HSE06 gives La on Hf's site next to a vacancy of O in monoclinic HfO2 (P21/c) (on the O site with 3 Hf neighbours at a mean 2.08 Å, net spin 0 μB at charge -1 and 1 μB at charge -2) (remark: such energies were too low in their lab check) an E_opt (vertical), electron photoionization to the conduction band from charge -2 of 1.02 eV.